DFT results

formula	case	theory	remark	result
a-SiO₂ at a surface coverage of 4.1 OH/nm²	reaction O-H* + O-InEt2* → (O)2InEt* + C2H6 (later ligand exchange; following O-H* + InEt3 → O-InEt2* + C2H6; the grafted In is bonded to one O and one OH of the surface), simulation box cross-sectional area: 1.45 nm2	HSE06-D3(BJ)//r²SCAN+rVV10	one patch of a glass that a learned potential made	calculated gap of the thin slab with its surface states (before the step) 5.36 eV; highest occupied level of the slab (before the step, relative to vacuum) -6.70 eV; lowest unoccupied level of the slab (before the step, relative to vacuum) -1.34 eV; calculated gap of the thin slab with its surface states (after the step, with any gaseous product gone) 6.14 eV; highest occupied level of the slab (after the step, with any gaseous product gone, relative to vacuum) -7.99 eV; lowest unoccupied level of the slab (after the step, with any gaseous product gone, relative to vacuum) -1.85 eV
(2×1) Si(100) with one hydrogen atom chemisorbed on each atom of the surface dimers	etch step F2(g) → F (on a further Si and a further Si) + F (on the site's own Si), with the surface's Si-Si parted (the first reaction of F2 near the Si-Si dimer bond of (*Si)2(*SiH)SiH; biaxially strained by +2%), simulation box with 1.23 nm² in-plane area	r²SCAN+rVV10	its k-points omit Γ, so the gap may be too wide	calculated gap of the thin slab with its surface states (before the step) 1.65 eV; calculated gap of the thin slab with its surface states (with the products adsorbed) 1.22 eV